Formula  Space group  Theory  Density of electronic states g(E) within roughly 0.2 eV on either side of the Fermi level [states/eV per atom]
Pt5InAs  P4/mmm  AM05  0.156